Computed values

Rb2LiRuBr6 (C2/m) by r²SCAN+rVV10 -> minimum ruthenium–bromine bond distance d_min 2.52 angstrom, minimum lithium–bromine bond distance d_min 2.66 angstrom, minimum rubidium–bromine bond distance d_min 3.56 angstrom
monoclinic Ba2IrO12Pt3 (No. 12) by r2SCAN -> mean Bader basin volume V_Bader of Ba 26.5 Å3, mean Bader basin volume V_Bader of Pt 12.0 Å3, mean Bader basin volume V_Bader of Ir 11.0 Å3, mean Bader basin volume V_Bader of O 12.2 Å3
hexagonal MoTe4V (No. 187) by r²SCAN+rVV10 -> number of 5p electrons per tellurium atom in filled states 4.2, normalized first moment of the occupied Te 5p projected density of states about the VBM -2.97 eV
monoclinic AuBr3 (No. 14) by r²SCAN+rVV10 -> formation enthalpy -0.17 eV/atom
triclinic Cl7O4P2V (No. 2) by r²SCAN+rVV10 -> E_above_hull 0.0 meV atom⁻¹, E_coh per atom 3.92 eV/atom, mass density 2.33 g/cc
Zn28In (I-43m) by r2SCAN -> Vzz(In) 0.00 ×10²¹ V/m²
Au2GaSn8 (C2/m) by r2SCAN -> imaginary part of the dielectric constant due to interband transitions at 3 eV 10, imaginary part of the dielectric constant due to interband transitions at 5 eV 3.6
orthorhombic AuMg6Pt5 (No. 65) by r2SCAN -> real part of the dielectric constant at a wavelength of 633 nm -8.4, ε″(633 nm) 17
Hf3Mn2Zn (P4/mmm) by r2SCAN -> N(EF) 1.05 per eV per atom
KTlAg2Cl6 (R3) by r²SCAN+rVV10 -> minimum thallium–chlorine bond distance d_min 2.62 angstrom, minimum silver–chlorine bond distance d_min 2.67 angstrom, minimum potassium–chlorine bond distance d_min 2.99 angstrom
orthorhombic Mo6Nb5Ta (No. 71) by r2SCAN -> unscreened Drude plasma frequency ħω_p 7.96 eV, minimum Drude plasma frequency over polarization directions 7.72 eV, lowest plasmon frequency 11.01 eV, −ε1/ε2 at 633 nm 0.17, solar absorptance αs (opaque) 32 %, fraction of daylight transmitted by a 10-nm-thick film 21 %
EuGa (C2/m) by r2SCAN -> spectral width of the indefinite-permittivity range 0.00 eV, average interband contribution to Im(ε) in the 800–2500 nm range 33
monoclinic Ba2Cu3F14Sr (No. 15) by r2SCAN -> electron effective mass along the b axis 5.3 m_0
triclinic F4SnZn (No. 1) by r2SCAN -> average Bader charge of Zn 1.53 e, average Bader charge of Sn 1.60 e, average Bader charge of F -0.78 e
orthorhombic H3NiTi (No. 63) by r2SCAN -> imaginary part of the dielectric constant due to interband transitions at 0.5 eV 30, imaginary part of the dielectric constant due to interband transitions at 0.75 eV 24, imaginary part of the dielectric constant due to interband transitions at 1 eV 24, imaginary part of the dielectric constant due to interband transitions at 1.25 eV 24, imaginary part of the dielectric constant due to interband transitions at 1.5 eV 20, imaginary part of the dielectric constant due to interband transitions at 2 eV 17
orthorhombic HfPTi (No. 62) by r2SCAN -> number of 5d electrons per hafnium atom in filled states 3.2, occupied Hf 5d band center relative to the Fermi level -2.38 eV, number of 3d electrons per titanium atom in filled states 3.1, occupied Ti 3d band center relative to the Fermi level -1.48 eV, number of 3p electrons per phosphorus atom in filled states 3.8, occupied P 3p band center relative to the Fermi level -4.36 eV
monoclinic Ge5La5Si2 (No. 12) by r2SCAN -> minimum germanium–silicon bond distance d_min 2.43 angstrom, NN Ge–Ge separation 2.79 angstrom, minimum lanthanum–germanium bond distance d_min 3.10 angstrom, minimum lanthanum–silicon bond distance d_min 3.12 angstrom
monoclinic Ag3Cr2MnSe6 (No. 12) by r2SCAN -> Cr NQCC (absolute value) 1.48 MHz, Cr NQR frequency ν_NQR (highest line) 0.820 MHz
tetragonal Sb2ScZr3 (No. 107) by r2SCAN -> spectral width of the indefinite-permittivity range 0.00 eV, average interband contribution to Im(ε) in the 800–2500 nm range 30
orthorhombic K5O4Sc (No. 59) by r2SCAN -> density-of-states mass of conduction electrons 0.55 m_0, Nc at room temperature 1e+19 cm^-3, gap to the next-higher conduction band 1.45 eV, valence-band hole effective mass 7.3 m_0, valence band DOS mass 8.1 m_0, effective density of states in the valence band at room temperature 5.8e+20 cm^-3
Zr5NiSb3 (P63/mcm) by r2SCAN -> Zr 4d PDOS at EF (states/eV/Zr atom) 0.92, Ni 3d PDOS at EF (states/eV/Ni atom) 0.66, Sb 5s PDOS at EF (states/eV/Sb atom) 0.012, Sb 5p PDOS at EF (states/eV/Sb atom) 0.097
monoclinic Ba2EuNbO6 (No. 15) by r2SCAN -> number of 5p electrons per barium atom in filled states 5.9, normalized first moment of the occupied Ba 5p projected density of states about the VBM -11.29 eV, number of 5d electrons per europium atom in filled states 1.4, normalized first moment of the occupied Eu 5d projected density of states about the VBM -2.93 eV, number of 4f electrons per europium atom in filled states 6.2, normalized first moment of the occupied Eu 4f projected density of states about the VBM -0.89 eV
quaternary Heusler AlCoFeTa by r2SCAN (remark: metallic, and in good metals electrons carry most of the heat) -> ratio of bulk to shear moduli (K/G) 1.56, vl 5.93 km/s, shear sound velocity 3.49 km/s, average sound velocity 3.87 km/s, T_Debye 489 K, lower limit of lattice thermal conductivity 1.3 W/mK
Pd7GeSb2 (I4/mmm) by r2SCAN -> ρ × λ (worst axis) 25.5 ×10⁻¹⁶ Ω m²